Calculations on monoclinic CrHfNSe2 [No. 12] with r²SCAN+rVV10 yield a formation energy of -1.34 eV per atom.
With HSE06, we obtain for tetragonal Sr2ON2 [No. 141] a volume of 16.2 Å³ per atom.
Calculations on hexagonal WAlCN (10-12) [No. 186] with r²SCAN (remark: may be polar) yield a surface energy of 2.98 J/m².
Calculations on rhombohedral La3Rh2Sb3 [No. 166] with r²SCAN (remark: the magnetic order is undecided) yield a net magnetic moment of 0.04 μB per atom.